Calculated properties

At the rev-vdW-DF2 level, Si3H8 on Si-terminated Mo3Si(110) with 8.9 preadsorbed Si atoms per nm² (1.35 nm² cell) (remark: this method missed its lab check on clean surfaces) shows a chemisorption or physisorption energy (negative if bound) of -0.59 eV.
At the optB88-vdW//rev-vdW-DF2 level, SiH3N(CH3)2 adsorbed on Si-terminated NiSi2(111) precovered with 15.6 Ni per nm² (1.15 nm² cell) (remark: the same calculation in rev-vdW-DF2 missed its lab check on clean surfaces) shows a chemisorption or physisorption energy (negative if bound) of -2.20 eV.
According to optB88-vdW//rev-vdW-DF2, Al(CH3)2Cl(ads) on Al3Sc(111) (Al/Sc-terminated, precovered with Cp at 3.0 × 10¹⁴ cm⁻²) (2.03 nm² cell) (remark: the same calculation in rev-vdW-DF2 missed its lab check on clean surfaces; the surface itself rearranges; may include a further rebuilding of the surface) has a chemisorption or physisorption energy (negative if bound) of -1.07 eV.
At the RPBE//rev-vdW-DF2 level, H2O adsorbed on the (111) face of iridium already covered with 1.9 cyclopentadienyl ligands per square nanometer (1.61 nm² cell) (remark: the same calculation in rev-vdW-DF2 missed its lab check on clean surfaces; the layer rearranges into a lower form than its reference) shows a chemisorption or physisorption energy (negative if bound) of 0.06 eV.
According to r²SCAN+rVV10, ZnEt2 adsorbed on chlorinated α-Al2O3(0001), with 5.1 terminal Cl and 5.1 bridging OH per nm² (coverage 0.73 per nm², intact) (remark: not checked against measurements) has an E_slab+ads − E_slab − E_ads,free of -0.34 eV.
At the optB88-vdW//rev-vdW-DF2 level, AlH3(N(CH3)3) adsorbed at the mixed Al–Rh termination of RhAl(110) in the presence of 3.0 pre-adsorbed PF3 per nm² (1.01 nm² cell) (remark: the same calculation in rev-vdW-DF2 missed its lab check on clean surfaces) shows a chemisorption or physisorption energy (negative if bound) of -2.95 eV.
According to optB88-vdW//rev-vdW-DF2, CoCl2 adsorbed on the mixed cobalt/silicon-terminated (100) face of CoSi already covered with 8.5 chlorine atoms per square nanometer (1.17 nm² cell) (remark: the same calculation in rev-vdW-DF2 missed its lab check on clean surfaces; the surface itself rearranges; the layer rearranges into a higher form than its reference, and a lower one may exist; an adsorbed state may be short-lived) has a chemisorption or physisorption energy (negative if bound) of -0.77 eV and an adsorption energy penalty vs. the clean surface (positive = weaker binding) of 3.08 eV.
According to RPBE//rev-vdW-DF2, SiH4 adsorbed on Si-terminated tetragonal MoSi2(112) precovered with 1.8 C6H6 per nm² (1.65 nm² cell) (remark: the same calculation in rev-vdW-DF2 missed its lab check on clean surfaces) has a chemisorption or physisorption energy (negative if bound) of 0.15 eV.
At the RPBE-D3//r²SCAN+rVV10 level, SiMe3(NMe2) adsorbed on GaAs(110), with one OH on each top Ga and one H on each top As (coverage 0.74 per nm², intact) (remark: not checked against measurements; the surface is metastable, as it has a lower form; at best metastable, as a reacted form is lower in r2SCAN+rVV10) shows an E_slab+ads − E_slab − E_ads,free of -0.73 eV.
At the r²SCAN+rVV10 level, EtSH adsorbed on GaN(10-10), with one OH on each top Ga and one H on each top N (coverage 1.01 per nm², intact) (remark: not checked against measurements) shows an E_slab+ads − E_slab − E_ads,free of -0.54 eV.
At the r²SCAN+rVV10 level, AsH3 adsorbed on a bare InP(110) slab (coverage 0.68 per nm², intact) (remark: this method missed its lab check) shows an E_slab+ads − E_slab − E_ads,free of -0.65 eV.
At the rev-vdW-DF2 level, CH3OH on the (0001) surface of ruthenium precovered with 2.9 PF3 species per nm² (1.02 nm² cell) (remark: this method missed its lab check on clean surfaces) shows a chemisorption or physisorption energy (negative if bound) of -0.93 eV and an adsorption energy penalty vs. the clean surface (positive = weaker binding) of -0.17 eV.
According to r²SCAN+rVV10, W(NtBu)2(NMe2)2 adsorbed on bare β-Si3N4(0001) (coverage 0.67 per nm², intact) (remark: not checked against measurements; partly dissociated, with a bond stretched by over 18%; the surface is metastable, as it has a lower form) has an E_slab+ads − E_slab − E_ads,free of -5.75 eV.
According to RPBE//rev-vdW-DF2, TiCl4 adsorbed on Al-terminated γ-TiAl(110) precovered with 17.5 Al per nm² (1.37 nm² cell) (remark: the same calculation in rev-vdW-DF2 missed its lab check on clean surfaces) has a chemisorption or physisorption energy (negative if bound) of 0.23 eV and an adsorption energy penalty vs. the clean surface (positive = weaker binding) of 1.50 eV.
According to optB88-vdW//rev-vdW-DF2, CH3CN adsorbed on Si-terminated CoSi2(111) precovered with 16.1 Si per nm² (1.12 nm² cell) (remark: the same calculation in rev-vdW-DF2 missed its lab check on clean surfaces) has a chemisorption or physisorption energy (negative if bound) of -0.92 eV and an adsorption energy penalty vs. the clean surface (positive = weaker binding) of 0.26 eV.
At the rev-vdW-DF2 level, Ni(iPr-amd)2 adsorbed on Al/Ni-terminated NiAl(110) precovered with 12.2 Al per nm² (1.64 nm² cell, iPr-amd: N,N'-diisopropylacetamidinate) (remark: this method missed its lab check on clean surfaces; the surface itself rearranges) shows a chemisorption or physisorption energy (negative if bound) of -3.48 eV.
According to r²SCAN+rVV10//rev-vdW-DF2, Si2H6 on Mo(321) with 10.8 preadsorbed F atoms per nm² (1.11 nm² cell) (remark: the same calculation in rev-vdW-DF2 missed its lab check on clean surfaces; an adsorbate has partly split; an adsorbed state may be short-lived; it may split as it lands) has a chemisorption or physisorption energy (negative if bound) of -1.61 eV and an adsorption energy penalty vs. the clean surface (positive = weaker binding) of 1.56 eV.
According to rev-vdW-DF2, NbCl5 on Si-terminated NbSi2(10-12) with 13.7 preadsorbed Si atoms per nm² (1.53 nm² cell) (remark: this method missed its lab check on clean surfaces; a ligand has nearly left the adsorbed molecule; the layer has a lower arrangement that the search missed) has a chemisorption or physisorption energy (negative if bound) of -1.51 eV.
At the rev-vdW-DF2//r²SCAN+rVV10 level, CF2 on AlN(10-10) with OH on all top Al sites and H on all top N sites, one per site (coverage 1.08 per nm², intact) (remark: not checked against measurements; the surface is metastable, as it has a lower form; at best metastable, as a reacted form is lower in r2SCAN+rVV10) shows an E_slab+ads − E_slab − E_ads,free of -0.43 eV.
According to RPBE//rev-vdW-DF2, H2 adsorbed on Rh(211) precovered with 2.2 (EtCp) per nm² (1.78 nm² cell) (remark: the same calculation in rev-vdW-DF2 missed its lab check on clean surfaces; it may split as it lands; the search may have missed a lower arrangement of the layer) has a chemisorption or physisorption energy (negative if bound) of 0.08 eV.
At the RPBE-D3//r²SCAN+rVV10 level, H-capped diamond(111) (one H on every first-layer C) with adsorbed PH3 (coverage 1.14 per nm², intact) (remark: not checked against measurements) shows an E_slab+ads − E_slab − E_ads,free of -0.16 eV.
According to ωB97M-V//r²SCAN+rVV10, WCl5 on Cl-terminated Si0.5Ge0.5(100)-(2×1), with one Cl per dimer atom (coverage 0.82 per nm², intact) (remark: not checked against measurements; one random arrangement of the alloy) has an E_slab+ads − E_slab − E_ads,free of -0.46 eV.
At the rev-vdW-DF2//r²SCAN+rVV10 level, Sn(NMe2)4 adsorbed on bare hexagonal La2O3(0001) (coverage 0.83 per nm², intact) (remark: not checked against measurements) shows an E_slab+ads − E_slab − E_ads,free of -1.94 eV.
At the RPBE//rev-vdW-DF2 level, Al(C2H5)2(dmap) adsorbed on Al/Cu-terminated θ-CuAl2(101) (dmap: 1-dimethylamino-2-propoxide) (remark: the same calculation in rev-vdW-DF2 missed its lab check) shows a chemisorption or physisorption energy (negative if bound) of 0.05 eV and a formation energy referenced to solid Al and gas-phase CH4, H2O, NH3 and H2 of 7.82 eV.
At the ωB97M-V//r²SCAN+rVV10 level, H2O2 adsorption on clean Ia-3 Y2O3(111) (coverage 0.52 per nm², intact) (remark: at best metastable, as a reacted form is lower in r2SCAN+rVV10) shows an E_slab+ads − E_slab − E_ads,free of -1.32 eV.
According to r²SCAN+rVV10, CoCp2 adsorbed on bare bixbyite In2O3(111) (coverage 0.56 per nm², intact) (remark: not checked against measurements; a self-trapped state could be lower; the gap nearly closes, so it's sensitive to the cell and method) has an E_slab+ads − E_slab − E_ads,free of -1.53 eV.
According to RPA+rSE@PBEsol//r²SCAN+rVV10, Mo(CO)6 on the aminated (001) surface of monoclinic HfO2, carrying 3.8 bridging NH2 and 3.8 bridging OH groups per nm² (coverage 0.95 per nm², intact) (remark: not checked against measurements; the surface is metastable, as it has a lower form) has an E_slab+ads − E_slab − E_ads,free of -0.62 eV.
At the r²SCAN+rVV10//rev-vdW-DF2 level, SiH2I2 adsorbed on Ni-terminated δ-Ni2Si(100) (axes b < a < c) precovered with 5.7 I per nm² (1.05 nm² cell) (remark: the same calculation in rev-vdW-DF2 missed its lab check on clean surfaces; an adsorbed state may be short-lived) shows a chemisorption or physisorption energy (negative if bound) of -1.14 eV.
At the r²SCAN+rVV10//rev-vdW-DF2 level, RuCl2(CO)3 on Al-terminated RuAl(100) with 3.7 preadsorbed C2H5 per nm² (1.07 nm² cell) (remark: the same calculation in rev-vdW-DF2 missed its lab check on clean surfaces; the layer rearranges into a higher form than its reference, and a lower one may exist) shows a chemisorption or physisorption energy (negative if bound) of -3.71 eV.
According to RPBE//rev-vdW-DF2, CH3N(CH3)CH2CHCH2 adsorbed on Ni/Si-terminated NiSi(010) (axes b < a < c) (remark: the same calculation in rev-vdW-DF2 missed its lab check) has a chemisorption or physisorption energy (negative if bound) of -1.24 eV and a formation energy (gas-phase references: CH4, NH3, H2) of 4.92 eV.
According to r²SCAN+rVV10, adsorbed H2O2 on bare Cu(100) (coverage 0.99 per nm², intact) (remark: this method missed its lab check; at best metastable, as a reacted form is lower in r2SCAN+rVV10) has an E_slab+ads − E_slab − E_ads,free of -0.62 eV.
At the r²SCAN+rVV10//rev-vdW-DF2 level, AlH2(EtCp) adsorbed on Al-terminated Ni2Al3(10-11) (remark: the same calculation in rev-vdW-DF2 missed its lab check; an adsorbate's ring lies on the surface, and has nearly left its metal) shows a chemisorption or physisorption energy (negative if bound) of -2.73 eV and a formation energy relative to Al(s), CH4(g) and H2(g) of 6.00 eV.